DFT results

According to transition-state theory on r²SCAN+rVV10, the reaction MoF6 → MoF5* + F* at a full inhibitor layer of bis(dimethylamino)dimethylsilane (bound by SiMe2(NMe2)2 + H* → SiC4H12N* + C2H7N; 2.1 per nm²), less one molecule per cell, on a-SiO2 slab with 4.1 surface OH per nm² (1.45 nm² cell, gas at 10 Pa) (remark: not checked against measurements; its electronic state is in doubt; one patch of a glass that a learned potential made; the reference layer relaxed to a lower form; the slab has a lower form; with estimated vibrations) has a log10 of the prefactor of the reaction from the adsorbed state in s⁻¹ (400 °C) of 12.0 and a log10 of the rate constant of the reaction from the adsorbed state in s⁻¹ (400 °C) of -0.1.

According to harmonic transition-state theory on RPBE//rev-vdW-DF2, the surface step N2H4* + F* → NH2NH* + HF* on the (110) face of tungsten (remark: a lower minimum lies just before the saddle) has a log10 of the forward rate constant in s⁻¹ (200 °C, per site at unit coverages) of 7.1, a log10 of the forward rate constant in s⁻¹ (300 °C, per site at unit coverages) of 8.3 and a log10 of the forward rate constant in s⁻¹ (400 °C, per site at unit coverages) of 9.1.

At the rev-vdW-DF2 level, an ordered monolayer of the amine C8H19N (R-NH2 → RNH2*, R = octyl) on clean Mo(110) (3.58 molecules per nm², 1 per cell) (remark: this kind of calculation missed its lab check; such changes were mostly too negative) shows a change in work function on coating of -2.25 eV.

According to RPBE//r²SCAN+rVV10, the reaction Mg* + 2 Cl* + 2 PMe3(g) → Mg vacancy + MgCl2(PMe3)2(g) at a top Mg atom (originally bonded to 5 Cl) on MgCl2 surface with (10-14) orientation (1.56 nm² cell) (remark: not checked against measurements) has an overall reaction energy per atom removed of 0.50 eV.

According to PBEsol + dilute-defect thermodynamics with r²SCAN vibrations, a silicon-on-titanium antisite (Si_Ti) in orthorhombic TiSi2 (space group Fddd) (with a the shortest axis and c the longest) (remark: not checked against measurements) has a log10 of the equilibrium concentration per lattice site at 400 °C (stoichiometric crystal) of -18.2, a log10 of the equilibrium concentration per lattice site at 400 °C (0.2 at.% excess Si) of -2.7 and a log10 of the equilibrium concentration per lattice site at 400 °C (0.2 at.% excess Ti) of -32.8.

According to DFT-r2SCAN, Ni substituting for Si at the Σ11 (113)[1-10] symmetric tilt grain boundary in fluorite CoSi2 (1.07 solute atoms per nm²) has a shortest Ni-Si distance of 2.15 Å, a shortest Ni-Co distance of 2.35 Å and an expansion normal to the boundary, relative to the clean one of -0.02 Å.

According to HSE06 (partly with r²SCAN force constants) + T-matrix and Boltzmann transport, Pb on Si's site in diamond cubic Si (space group Fd-3m) (neutral) (remark: the same calculation in r2SCAN missed its lab check) has a threshold defect concentration (lowering the lattice thermal conductivity at 300 K by 10%) of 1.3e+18 cm⁻³ and a threshold defect concentration (lowering the lattice thermal conductivity at 300 K by 50%) of 4.3e+19 cm⁻³.

According to PBE0-D3(BJ)//ωB97X-D3(BJ), gaseous WH2Cl3⁺ (singlet, cation of: trichlorodihydridotungsten) has an electronic energy of the triplet relative to the singlet of 0.40 eV.

According to PBEsol ΔSCF on r²SCAN geometries, a boron-on-nitrogen antisite (B_N) in h-BN (space group P63/mmc) (at the measured lattice, charge 0, atom: B with 3 N at 1.45 to 1.47 Å, 2.9 Å from the defect) (remark: such values missed their lab check, which had only other elements) has a core-level B 1s binding-energy shift (relative to the perfect crystal) of 0.07 eV.

At the rev-vdW-DF2//r²SCAN+rVV10 level, MeCHO adsorbed on amorphous Al2O3 with 7.2 OH per nm² (coverage 0.90 per nm², reacted: 1 of its C on 1 O, its O on 2 Al, H2O came loose from the slab, and in the surface 2 Al-O and 1 O-H bonds opened and 1 O-H bond formed) (remark: not checked against measurements; one small patch, and a learned potential made the glass; the surface is metastable, as it has a lower form; other products may be lower) shows a reactive adsorption energy from the gas (negative if exothermic) of -1.05 eV.

According to HISS, an ordinary near-interfacial Si-Si bond in atomistic model 3 of SiO2 on a Si(001) substrate (1.5 Å into the Si from interface 1, at a site bonded to 1 O + 3 Si, Fermi level at the VBM of Si) (remark: one site in one model; not checked against measurements) has a formation energy from the neutral site as built (charge +2) of 1.21 eV and a formation energy from the neutral site as built (charge 0) of 0.00 eV.

According to r²SCAN+rVV10, the reaction Zr-O + H2O → Zr-OH + H-O of one molecule with one Zr-O bond in amorphous ZrSiO4 (at one 1.99 Å bond picked as typical, with the attacked Zr bonded to 8 O, and the leaving O to 1 Si and 1 Zr at an angle of 160° to the bond) (remark: a learned potential made the glass; other bonds change too) has a zero-point correction to the energy of the molecule beside the bond before it reacts (relative to the free gas and the empty glass) of 0.12 eV.

According to r²SCAN-D4//ωB97X-D3(BJ), the gas-phase dissociative ionization e⁻ + Nb(NtBu)F → Nb(NtBu) + F⁺ + 2 e⁻ (remark: not checked against measurements) has a thermochemical threshold energy at 0 K of 23.52 eV.

According to HSE06-D3(BJ)//r²SCAN+rVV10, the reaction GaI2* + F* + SiI4(g) → GaI3* + SiFI3(g) at a top Ga atom (originally bonded to 5 F) on fivefold-coordinated site on GaF3(01-12) (2.01 nm² cell) (remark: not checked against measurements; a state may be metastable) has a reaction energy of the ligand's uptake of 0.00 eV.

At the DFT-r2SCAN level, interstitial Al in amorphous Ru50Zr50 (relaxed from the largest voids, mean over sites) (remark: not checked against measurements; a learned potential made the glass) shows a solution energy (against bulk Al) of -0.75 eV and a solution energy at the easiest hop's saddle (against bulk Al) of 0.33 eV.

According to scalar-relativistic r²SCAN, an isolated pair of neutral K and Ba atoms (lowest electronic state found) has a highest occupied orbital energy (2 Å apart) of -2.05 eV, a highest occupied orbital energy (2.2 Å apart) of -2.23 eV, a highest occupied orbital energy (2.4 Å apart) of -2.41 eV, a highest occupied orbital energy (2.6 Å apart) of -2.51 eV, a highest occupied orbital energy (2.8 Å apart) of -2.51 eV and a highest occupied orbital energy (3 Å apart) of -2.43 eV.

At the RPBE on r²SCAN geometries level, slip by 1/2[110] on the (001) plane in cubic HfN (space group Fm-3m) (remark: not checked against measurements) shows a unstable stacking fault energy (also relaxed sideways) of 2155 mJ/m².

According to ωB97M-V/C-PCM//B3LYP-D4, Ge–O bond scission by H3PO4 in water for GeH2(GeH3)–OH (a cluster model of Ge) (3 further explicit waters, etchant at 1 mol/L, associative path) (remark: this method missed its lab check; no saddle was found, so a constrained structure stands in for it) has a Gibbs energy of the second transition state relative to the separated reactants (Ge-O breaks, 25 °C) of 15.0 kJ/mol.

According to PBEsol ΔSCF on r²SCAN+rVV10 geometries, a C atom (in C2H5; bonded to 3 H and C) of reacted GaEt3 (split into C4H10Ga (on Ru) and C2H5 (on Ru)) on Ru(0001), with a quarter layer of O in hcp hollows (2×2) (coverage 0.99 per nm²) (remark: its lab check passed, but had no case like this; other products may be lower) has a core-level C 1s binding energy (from the Fermi level, calibrated to one measured line) of 283.75 eV.

At the r²SCAN on r²SCAN+rVV10 geometries level, intact adsorbed AlMe2Cl on Ir(111), with a quarter layer of O in fcc hollows (2×2) (coverage 0.98 per nm²) (remark: at best metastable, as a reacted form is lower) shows a work function with the adsorbate of 5.65 eV.

According to a mean-field microkinetic model on optB88-vdW//rev-vdW-DF2 (worse than guessing on published processes), a two-step thermal ALD recipe for Rh on Rh(111) (Rh(EtCp)(chd) → CH3CH2OH) (doses: 10 Pa for 2 s then 100 Pa for 10 s, with 5 s purges, chd: 1,3-cyclohexadiene) (remark: this model missed its lab check; the model has no sink for the precursor's carbon, so any that stays limits growth; no growth of Rh, with solid C favoured; that may be false, as this functional puts deposition too far uphill) has a net Rh growth per cycle (100 °C) of 0.00 atoms/nm², a net Rh growth per cycle (200 °C) of 0.00 atoms/nm², a net Rh growth per cycle (300 °C) of 0.00 atoms/nm² and a net Rh growth per cycle (400 °C) of 0.00 atoms/nm².

According to RPBE ΔSCF on r²SCAN+rVV10 geometries, a C atom (bonded to H, 2 C and Ir; C-C 1.43 to 1.44 Å, C-Ir 2.11 Å; one of 2 alike) of gaseous (1,3-cyclohexadiene)(methylcyclopentadienyl)iridium (Ir(MeCp)(chd)) (isolated molecule) (remark: its lab check passed, but lacked some of these elements) has a core-level C 1s binding energy (from the vacuum level, calibrated to one measured line) of 289.87 eV and a core-level C 1s binding-energy shift (relative to C bonded to 4 H in gaseous CH4) of -0.97 eV.

At the DFT-r2SCAN level, the complex formed by substitutional nitrogen on the oxygen site and substitutional germanium on the zirconium site (N_O–Ge_Zr) in monoclinic ZrO2 (charge -1, on the O site with 4 Zr at 2.15 to 2.27 Å) (remark: such values missed their lab check, which had only other elements) shows an initial-state Zr 3d binding-energy shift from the perfect crystal (one atom 2.8 Å from the defect's centre) of -0.45 eV, an initial-state Zr 3d binding-energy shift from the perfect crystal (one atom 2.9 Å from the defect's centre) of -0.51 eV, an initial-state Zr 3d binding-energy shift from the perfect crystal (one atom 3.1 Å from the defect's centre) of -0.15 eV, an initial-state Zr 3d binding-energy shift from the perfect crystal (one atom 3.5 Å from the defect's centre) of -0.32 eV, an initial-state Zr 3d binding-energy shift from the perfect crystal (one atom 3.9 Å from the defect's centre) of -0.41 eV and an initial-state Zr 3d binding-energy shift from the perfect crystal (one atom 4.1 Å from the defect's centre) of -0.32 eV.

According to HISS, an iridium interstitial defect (Ir_i) in wurtzite GaN (net spin 0 μB at charge +1 and 1 μB at charge 0) (remark: this method missed its lab check) has a transition level above valence band (+1/0) of 2.59 eV and a transition level below conduction band (+1/0) of 1.46 eV.

According to LAK on r²SCAN geometries, an O atom (bonded to 3 Ga; 2.57 Å from the defect) at an O vacancy holding two H (charge 0; as two H on metals; the missing O was bonded to 4 Ga; nearest metals Ga at 1.6 Å, Ga at 2.1 Å, Ga at 2.3 Å, Ga at 2.3 Å and Ga at 3.2 Å) in In-Ga-O in the amorphous phase (In:Ga at. ratio 1:2) (remark: such values missed their lab check; a learned potential made the glass) has a quadrupole coupling C_Q of ¹⁷O of 5.00 MHz.

According to B2GP-PLYP-D3(BJ)//ωB97X-D3(BJ), the gas-phase electron-impact dissociative ionization e + SiCl2I → SiClI⁺ + Cl + 2e (remark: not checked against measurements) has a thermochemical threshold energy at 0 K of 11.89 eV.

According to DFT-r2SCAN, wurtzite AlN co-doped with Ca (12.5% of cation sites) and Zr (12.5% of cation sites) (stress-free, one quasi-random Al36Ca6Zr6N48 cell, uniform polarization reversal through the layered hexagonal structure) (remark: the same calculation in r2SCAN+rVV10 missed its lab check; real films switch at far lower fields) has an intrinsic coercive field from the path's steepest slope (forward) of 22.5 MV/cm and an intrinsic coercive field from the path's steepest slope (backward) of 20.5 MV/cm.

At the HSE06//r²SCAN+rVV10 level, the removal of one surface atom as GeHBr(g) on HBr adsorbed on clean Ge(100)-p(2×2) with tilted dimers, 4.7 molecules nm⁻² (1.28 nm² cell) (remark: not checked against measurements; a rebuilt layer, which a real surface needn't reach; an upper bound) shows a removal energy (at the easiest site found, with any ligands taken from the surface) of 2.78 eV.

At the ωB97M-V//ωB97X-D3(BJ) level, the gas-phase dissociative ionization e⁻ + Ru(cod)(CO)3 → Ru(cod)(CO)2⁺ + CO + 2 e⁻ (cod: 1,5-cyclooctadiene) (remark: not checked against measurements) shows a thermochemical threshold energy at 0 K of 7.59 eV.

According to DFT-HSE06, N on O's site in amorphous In-Ga-Zn oxide (In:Ga:Zn = 10:1:1) (mean over sites) (remark: a learned potential made the glass; not checked against measurements, and a related check on crystals missed; the sites that gave a value needn't be typical) has a reaction energy of filling the O vacancy (negative if favourable) (from ½N2, charge 0 when empty and -1 when filled, Fermi level at the conduction band minimum) of 1.00 eV and a reaction energy of filling the O vacancy (negative if favourable) (from ½N2, charge +2 when empty and -1 when filled, Fermi level at the conduction band minimum) of 1.31 eV.

According to r²SCAN-D4/SMD//B3LYP-D4, acid hydrolysis of the Si–O bond in Si(OH)3-OAl(OH)2(H2O) (aluminum silicate cluster model) with H3O⁺ in aqueous solution (3 further explicit waters, etchant at 1 mol/L, associative path) (remark: this method missed its lab check; includes the metal's uptake of water; the metal may hold too few waters; forms with a further bridge, which can be much lower, were left out) has a Gibbs energy of the reactant complex relative to the separated reactants (25 °C) of -19.6 kJ/mol, a Gibbs energy of the first intermediate relative to the separated reactants (adduct, 25 °C) of 43.3 kJ/mol, a Gibbs energy of the second transition state relative to the separated reactants (H transfer, 25 °C) of 54.3 kJ/mol, a Gibbs energy of the second intermediate relative to the separated reactants (adduct, 25 °C) of 46.9 kJ/mol, a Gibbs energy of the third transition state relative to the separated reactants (Si-O breaks, 25 °C) of 50.7 kJ/mol and a Gibbs energy of the product complex relative to the separated reactants (25 °C) of 1.8 kJ/mol.

At the CCSD(T)//ωB97X-D3(BJ) level, the gas-phase ion-pair formation e⁻ + BH(OMe) → B(OMe)⁺ + H⁻ + e⁻ (remark: not checked against measurements) shows a thermochemical threshold energy at 0 K of 10.60 eV.